Calculations on a film of trigonal ZrS2(0001) on trigonal SrMg2Sb2(0001) with r2SCAN+rVV10 yield a work of separation (WoS) of 0.562 J m⁻², a d_min (film–substrate) of 2.60 Å and a potential step due to the interface dipole of 1.48 eV.